DFT results

Within ωB97X-D3(BJ), gaseous InCl3(thf)⁺ (doublet, cation of: trichloro(tetrahydrofuran)indium) is found to have a zero-point energy of 3.353 eV.

gaseous AlMe(acac)⁻ (triplet, anion of: (acetylacetonato)(methyl)aluminium) was studied in ωB97X-D3(BJ) (remark: a ground state's spin is unsure), where its zero-point energy equals 3.986 eV.

Within ωB97X-D3(BJ), gaseous CuCl(PMe3) (name: chloro(trimethylphosphine)copper) is found to have a zero-point energy of 3.178 eV.

Within ωB97X-D3(BJ), gaseous Li(OH)⁺ (doublet, cation of: hydroxolithium) is found to have a zero-point energy of 0.273 eV.

Within ωB97X-D3(BJ), gaseous SeEt2 (name: diethylselenium) is found to have a zero-point energy of 3.626 eV.

Within ωB97X-D3(BJ), gaseous MeN=CH2 (name: N-methylmethanimine) is found to have a zero-point energy of 1.871 eV, a lowest harmonic wavenumber of 208 cm-1 and a highest harmonic wavenumber of 3164 cm-1.

gaseous HfCl(OH)2⁺ (singlet, cation of: chlorodihydroxohafnium) was studied in ωB97X-D3(BJ), where its zero-point energy equals 0.746 eV, its lowest harmonic wavenumber equals 97 cm-1 and its highest harmonic wavenumber equals 3912 cm-1.

gaseous As(SiMe3)Cl2⁻ (doublet, anion of: dichloro(trimethylsilyl)arsine) was studied in ωB97X-D3(BJ), where its zero-point energy equals 3.103 eV.

Within ωB97X-D3(BJ), gaseous VO(OiPr)2⁺ (singlet, cation of: diisopropoxooxovanadium) is found to have a zero-point energy of 5.501 eV.

gaseous Ir(OMe)⁻ (doublet, anion of: methoxoiridium) was studied in ωB97X-D3(BJ) (remark: a ground state's spin is unsure), where its zero-point energy equals 1.096 eV, its lowest harmonic wavenumber equals 154 cm-1 and its highest harmonic wavenumber equals 2972 cm-1.

Within ωB97X-D3(BJ), gaseous Ta(NEt)F3 (name: (ethylimido)trifluorotantalum) is found to have a zero-point energy of 2.122 eV.

Within ωB97X-D3(BJ), gaseous PbO (name: lead monoxide) is found to have a zero-point energy of 0.051 eV and a harmonic wavenumber of 819 cm-1.